We ran r2SCAN on an O atom (bonded to 2 Ga and 1 Zn; 3.00 Å from the defect) at an O vacancy (charge +2; the missing O was bonded to 1 In, 1 Ga and 1 Zn; nearest metals Zn at 2.1 Å, In at 2.5 Å, Ga at 3.0 Å, Ga at 3.1 Å and Ga at 3.5 Å) in a-InGaZnO4 obtained at a quenching rate of 270 K ps⁻¹ (remark: not checked against measurements; a learned potential made the glass; without the cell's charged background, about 0.2 eV higher per unit of positive charge; with the core hole its sign may differ) and found that its initial-state O 1s binding-energy shift (relative to its element's mean in the defect-free film) is 0.48 eV and its initial-state O 1s binding-energy shift (relative to the same atom without the defect) is 0.74 eV.
We ran r2SCAN on an O atom (bonded to 1 In, 1 Ga and 1 Zn; 3.96 Å from the defect) at interstitial H (charge +1; as a hydroxyl; nearest metals In at 2.3 Å, In at 2.6 Å, Zn at 2.6 Å, In at 2.6 Å and In at 2.8 Å) in amorphous oxide with a metal composition of In:Ga:Zn = 4:1:1 (remark: not checked against measurements; a learned potential made the glass; without the cell's charged background, about 0.2 eV higher per unit of positive charge; with the core hole its sign may differ) and found that its initial-state O 1s binding-energy shift (relative to its element's mean in the defect-free film) is -0.12 eV and its initial-state O 1s binding-energy shift (relative to the same atom without the defect) is 0.15 eV.
When an O atom (bonded to 4 In; 3.11 Å from the defect) at an O vacancy (charge 0; the missing O was bonded to 2 In and 1 Zn; nearest metals In at 1.4 Å, In at 2.1 Å, Zn at 2.2 Å, In at 3.2 Å and Zn at 3.3 Å) in amorphous In-Ga-Zn oxide (In:Ga:Zn = 5:1:3) is calculated with r2SCAN (remark: not checked against measurements; a learned potential made the glass; with the core hole its sign may differ), the initial-state O 1s binding-energy shift (relative to its element's mean in the defect-free film) is 0.43 eV and the initial-state O 1s binding-energy shift (relative to the same atom without the defect) is -0.10 eV.
We ran r2SCAN on an O atom (bonded to 2 In and 1 Ga; to 1 In, 1 Ga and 1 Zn without the defect; 3.09 Å from the defect) at interstitial H (charge -1; as a hydroxyl; nearest metals Zn at 2.5 Å, In at 2.7 Å, In at 2.8 Å, Ga at 2.9 Å and Zn at 2.9 Å) in amorphous oxide with a metal composition of In:Ga:Zn = 2:2:1 (remark: not checked against measurements; a learned potential made the glass; it may ionize in a larger cell; metals trap two of the electrons, and in HSE06 such forms are almost never as stable as charge +1; includes a lasting rearrangement of the glass; without the cell's charged background, about 0.2 eV higher per unit of positive charge; with the core hole its sign may differ) and found that its initial-state O 1s binding-energy shift (relative to its element's mean in the defect-free film) is -0.52 eV and its initial-state O 1s binding-energy shift (relative to the same atom without the defect) is 0.19 eV.
We ran r2SCAN on an O atom (bonded to 1 In, 1 Ga and 1 Zn; to 1 In, 1 Ga and 2 Zn without the defect; 3.30 Å from the defect) at interstitial H (charge +1; as a hydroxyl; nearest metals In at 2.5 Å, Ga at 2.7 Å, In at 2.7 Å, In at 2.9 Å and Ga at 2.9 Å) in amorphous oxide with a metal composition of In:Ga:Zn = 2:1:2 (remark: not checked against measurements; a learned potential made the glass; without the cell's charged background, about 0.2 eV higher per unit of positive charge; with the core hole its sign may differ) and found that its initial-state O 1s binding-energy shift (relative to its element's mean in the defect-free film) is 0.19 eV and its initial-state O 1s binding-energy shift (relative to the same atom without the defect) is -0.05 eV.
We ran r2SCAN on an O atom (bonded to 2 In and 1 Zn; 3.82 Å from the defect) at interstitial H (charge -1; as a hydroxyl; nearest metals Zn at 2.3 Å, Ga at 2.3 Å, Zn at 2.6 Å, Zn at 2.7 Å and In at 2.7 Å) in amorphous oxide with a metal composition of In:Ga:Zn = 4:2:3 (remark: not checked against measurements; a learned potential made the glass; metals trap two of the electrons, and in HSE06 such forms are almost never as stable as charge +1; without the cell's charged background, about 0.2 eV higher per unit of positive charge; with the core hole its sign may differ) and found that its initial-state O 1s binding-energy shift (relative to its element's mean in the defect-free film) is -0.01 eV and its initial-state O 1s binding-energy shift (relative to the same atom without the defect) is -0.16 eV.
We ran r2SCAN on an O atom (bonded to 2 Ga and 1 Zn; 3.92 Å from the defect) at interstitial H (charge +1; as a hydroxyl; nearest metals Zn at 2.2 Å, Zn at 2.4 Å, Zn at 2.5 Å, Ga at 2.7 Å and Zn at 2.9 Å) in non-crystalline Ga-Zn oxide of metal composition Ga:Zn = 2:1 (remark: not checked against measurements; a learned potential made the glass; without the cell's charged background, about 0.2 eV higher per unit of positive charge; with the core hole its sign may differ) and found that its initial-state O 1s binding-energy shift (relative to its element's mean in the defect-free film) is -0.21 eV and its initial-state O 1s binding-energy shift (relative to the same atom without the defect) is 0.34 eV.
When an O atom (bonded to 2 In and 1 Zn; to 3 In and 1 Zn without the defect; 3.18 Å from the defect) at an O vacancy holding two H (charge 0; as two H on metals; the missing O was bonded to 4 Zn; nearest metals Zn at 1.9 Å, Zn at 2.0 Å, Zn at 2.1 Å, Zn at 2.1 Å and Zn at 3.7 Å) in amorphous oxide with a metal composition of In:Ga:Zn = 1:1:4 is calculated with r2SCAN (remark: not checked against measurements; a learned potential made the glass; includes a lasting rearrangement of the glass; with the core hole its sign may differ), the initial-state O 1s binding-energy shift (relative to its element's mean in the defect-free film) is -0.67 eV and the initial-state O 1s binding-energy shift (relative to the same atom without the defect) is -0.36 eV.
When an O atom (bonded to 3 Ga; 3.27 Å from the defect) (the lower in shift of 2 such) at interstitial H (charge +1; as a hydroxyl; nearest metals Ga at 2.4 Å, Ga at 2.5 Å, Ga at 2.6 Å, Ga at 2.7 Å and Ga at 3.2 Å) in amorphous Ga2O3 is calculated with r2SCAN (remark: not checked against measurements; a learned potential made the glass; without the cell's charged background, about 0.2 eV higher per unit of positive charge; with the core hole its sign may differ), the initial-state O 1s binding-energy shift (relative to its element's mean in the defect-free film) is -0.19 eV and the initial-state O 1s binding-energy shift (relative to the same atom without the defect) is 0.34 eV.
We ran r2SCAN on an O atom (bonded to 1 Ga and 2 Zn; 3.68 Å from the defect) at interstitial H (charge -1; as a hydroxyl; nearest metals Zn at 2.4 Å, Zn at 2.4 Å, Zn at 2.6 Å, Ga at 2.7 Å and Ga at 2.8 Å) in amorphous oxide with a metal composition of In:Ga:Zn = 1:3:6 (remark: not checked against measurements; a learned potential made the glass; metals trap two of the electrons, and in HSE06 such forms are almost never as stable as charge +1; includes a lasting rearrangement of the glass; without the cell's charged background, about 0.2 eV higher per unit of positive charge; with the core hole its sign may differ) and found that its initial-state O 1s binding-energy shift (relative to its element's mean in the defect-free film) is 0.31 eV and its initial-state O 1s binding-energy shift (relative to the same atom without the defect) is -0.03 eV.
When an O atom (bonded to 3 In and 1 Ga; 3.33 Å from the defect) at an O vacancy holding one H (charge +1; as H on metal; the missing O was bonded to 3 In and 1 Ga; nearest metals In at 2.0 Å, In at 2.2 Å, In at 2.3 Å, Ga at 2.9 Å and In at 3.7 Å) in non-crystalline In-Ga oxide of metal composition In:Ga = 3:1 is calculated with r2SCAN (remark: not checked against measurements; a learned potential made the glass; without the cell's charged background, about 0.2 eV higher per unit of positive charge; with the core hole its sign may differ), the initial-state O 1s binding-energy shift (relative to its element's mean in the defect-free film) is 0.69 eV and the initial-state O 1s binding-energy shift (relative to the same atom without the defect) is 0.05 eV.
We ran r2SCAN on an O atom (bonded to 4 In; 3.14 Å from the defect) at an O vacancy holding two H (charge +2; as one H on metal and a hydroxyl; the missing O was bonded to 3 In; nearest metals In at 1.8 Å, In at 2.5 Å, In at 2.7 Å, Zn at 3.3 Å and In at 3.5 Å) in amorphous oxide with a metal composition of In:Ga:Zn = 3:1:1 (remark: not checked against measurements; a learned potential made the glass; without the cell's charged background, about 0.2 eV higher per unit of positive charge; with the core hole its sign may differ) and found that its initial-state O 1s binding-energy shift (relative to its element's mean in the defect-free film) is -0.13 eV and its initial-state O 1s binding-energy shift (relative to the same atom without the defect) is -0.14 eV.